| compound | space group | system | functional | remark | gallium-69 contact hyperfine constant [MHz] | b(⁶⁹Ga) (axial hf term, A∥ = a + 2b) [MHz] |
|---|---|---|---|---|---|---|
| monoclinic Ga$_{2}$O$_{3}$ | - | defect pair of Be at the Ga position and Be at the Ga position (Be$_{Ga}$–Be$_{Ga}$), charge -1, spin 1/2, on the Ga site with 4 O at a mean 1.84 Å and the Ga site with 4 O at a mean 1.84 Å, about Cs symmetry, nucleus: Ga with 6 O at 1.92 to 2.12 Å, 2.12 Å from the atom with the most spin | PBEsol on HSE06 geometries | the isotropic part lacks core polarization | -50.6 | -1.02 |
| zinc-blende GaAs | F-43m | Ta on Ga's site, charge +1, spin 1/2, about D2d symmetry, nucleus: Ga with 4 As at 2.45 to 2.50 Å, 4.04 Å from the atom with the most spin, mean of 4 alike | DFT-HSE06 | the isotropic part lacks core polarization | 3.73 | -0.81 |
| wurtzite GaN | P63mc | Ca on Ga's site next to interstitial H, charge +1, spin 1/2, about C1 symmetry, nucleus: Ga with 4 N at 1.93 to 1.96 Å, 1.96 Å from the atom with the most spin | PBEsol on HSE06 geometries | the isotropic part lacks core polarization | -52.5 | 2.57 |
| α-Al2O3 | R-3c | Ga on Al's site next to Ga on Al's site, charge +1, spin 1/2, about C1 symmetry, nucleus: Ga with 5 O at 1.84 to 2.04 Å, part of the defect, 2.39 Å from the atom with the most spin | r2SCAN on HSE06 geometries | the isotropic part lacks core polarization; in a test radical the isotropic part was over 25% off the all-electron value | -53.3 | 1.43 |
| zincblende GaP | - | defect pair of S at the P position and O at the P position (S$_{P}$–O$_{P}$), charge +1, spin 1/2, about Cs symmetry, nucleus: Ga with 2 P at 2.37 Å and 1 S at 2.46 Å, with the most spin | PBEsol on HSE06 geometries | this charge is never the stable one; the isotropic part lacks core polarization | 2106 | 64.8 |